At the r2SCAN+rVV10 level, CuK2As (Cmcm) shows an energy given off on taking up O2 of 6.69 eV per molecule and a mass that the first step takes up as O2 of 7.4 %.